Calculated properties

## MgCdZn2Te4 [P3m1], (11-20) surface, 8.8 Å film
r²SCAN results
surface energy: 0.25 J/m2

## VCr [Fd-3m, cubic], (111) surface plane, 6.6 Å film
r²SCAN results
mean distance to the nearest neighbour: 2.320 Å
distance between the film's outermost nuclei: 5.212 Å
shortest distance between two atoms: 2.191 Å

## CaFe4Sb12 [Im-3, cubic], germanium dopant on an antimony site (GeSb), 1 in 24
r²SCAN results
remark: doubtful
density of states within about 0.4 eV of the Fermi level: 0.453 states/eV per atom

## SrIn2Bi [Pmmn, orthorhombic], (100) surface plane, 9.7 Å film
r²SCAN results
density of states within about 0.2 eV of the Fermi level: 0.316 states/eV per atom

## Ni2AsPO8 [Imm2, orthorhombic]
SCAN0 results
largest spin moment on one atom: 1.284 μB

## Mg2Cd3ZnS6 [P3m1, trigonal], copper dopant on a cadmium site (CuCd) (site 1 of 3), 1 in 12
N12 results
remark: doubtful: the moment doesn't fit the electron count, so bands are partly filled on this k-mesh
net spin moment of the cell: 0.776 μB
largest spin moment on one atom: 0.270 μB

## Hf2Mo3Si [P63/mmc, hexagonal]
r²SCAN results
density of states within about 0.4 eV of the Fermi level: 0.678 states/eV per atom

## Mg3V2O8 [Cmce, orthorhombic], iron dopant on a magnesium site (Fe(Mg)) (site 2 of 2), 1 in 6
r²SCAN results
computed widest gap near the Fermi level: 1.340 eV
computed gap between filled and empty levels: 0.513 eV
measured: undoped Mg3V2O8 (Cmce): optical gap = 3.85 eV (fundamental absorption boundary, optical absorption)

## Sc4TiAs5 [I4/m, tetragonal], (110) surface plane, 11.9 Å film
SCAN+rVV10 results
work function: 3.83 eV

## Y5RhPd4 [P4/mmm], (101) surface, 13.5 Å film
HSE results
work function: 3.39 eV

## Ti2CN [P3m1, trigonal]
HSE results
density of states within about 0.4 eV of the Fermi level: 0.240 states/eV per atom

## Sc2InSe [P63/mmc, hexagonal]
HSE results
density of states within about 0.2 eV of the Fermi level: 0.467 states/eV per atom

## CsLi2YBr6 [P1, triclinic]
r2SCAN+D3(BJ) results
computed widest gap near the Fermi level: 4.768 eV
computed gap between filled and empty levels: 4.768 eV

## ScTiN [Pnma, orthorhombic], (100) surface plane, 5.3 Å film
r2SCAN+D3(BJ) results
remark: doubtful: the cells may differ in a second way, such as a distortion that only some of them made, so their differences needn't come from the stated change
work function: 3.26 eV

## Pt2CuAl [P4/mmm], In substituting for Cu, 25% In
r²SCAN results
lattice constant a: 4.001 Å
lattice constant c: 3.586 Å
mean distance from the doped site to its 12 nearest neighbours: 2.801 Å
change in volume per atom: 4.364 %

## Ba3Mg2Zn [P4/mmm, tetragonal], (110) surface plane, 11.6 Å film
HSEsol results
computed band gap: 0.00 eV

## Cd2Zn3SSe4 [C2, monoclinic], (100) surface plane, 18.2 Å film
r2SCAN+D4 results
electron affinity: 4.52 eV

## Ba3AsPO2Se6 [P3m1]
B3LYP results
volume: 30.6 Å³/atom

## Pt3In2 [P63/mmc, hexagonal], bismuth dopant on an indium site (BiIn) (site 3 of 3), 1 in 16
r2SCAN+rVV10 results
remark: doubtful: it includes the strain energy of another functional's geometry
substitution energy: 1.40 eV

## Bi2Sb2S2TeSe3 [Cm, monoclinic]
PET-OMat-S+D3(BJ) (machine-learned potential) results
bulk modulus: 33 GPa

## TaNb3As2P2 [Cm, monoclinic], (010) surface plane, 8.4 Å film
PET-OMat-S (machine-learned potential) results
surface energy: 2.38 J/m2

## MnGa2S3Te [P1]
r2SCAN+rVV10 results
largest spin moment on one atom: 4.359 μB

## Hf3Zr3CN5 [Pmm2, orthorhombic]
r2SCAN+rVV10 results
density of states within about 0.4 eV of the Fermi level: 0.262 states/eV per atom

## Ti4VC2N3 [R3m, rhombohedral]
SOGGA11 results
density of states within about 0.4 eV of the Fermi level: 0.410 states/eV per atom

## Ti4NbGe3 [I4/mcm], (101) surface, 11.3 Å film
PET-MAD-S 1.6 (machine-learned potential) results
surface energy: 1.92 J/m2

## tetragonal zircon BiVO4 [I41/amd, tetragonal], silicon dopant on a bismuth site (Si(Bi)), 1 in 6
r²SCAN results
lattice constant a: 7.340 Å
lattice constant c: 6.339 Å
change in volume per atom: -1.367 %

## Mn2Fe2Co [R3m, rhombohedral], (11-20) surface plane, 7.3 Å film
GGA-PBEsol results
remark: doubtful
density of states within about 0.2 eV of the Fermi level: 1.397 states/eV per atom
spin polarisation near the Fermi level: -9.91 %
largest spin moment on one atom: 2.922 μB

## IrRuCo2Ni4Al8 [Fmm2]
MS-B86bl results
remark: doubtful: it includes the strain energy of another functional's geometry
energy of mixing from RuCoNi2Al4 and IrCoNi2Al4 in the Pmm2 structure: -12.42 meV/atom

## Ca4In2O [I41/amd], (001) surface, 20.5 Å film
MACE-MPA-0 (machine-learned potential) results
surface energy: 0.58 J/m2

## TaV3Ga2C2 [P3m1, trigonal]
TM results
density of states within about 0.4 eV of the Fermi level: 0.535 states/eV per atom

## In2Ga3AlAs6 [Pmm2, orthorhombic], tin dopant on an arsenic site (SnAs) (site 4 of 4), 1 in 12
HSE results
remark: doubtful: it includes the strain energy of another functional's geometry
substitution energy: 1.74 eV

## BaTiPt [P4/nmm], Ag substituting for Pt, 1 in 8
GGA-PBEsol results
density of states within about 0.4 eV of the Fermi level: 1.098 states/eV per atom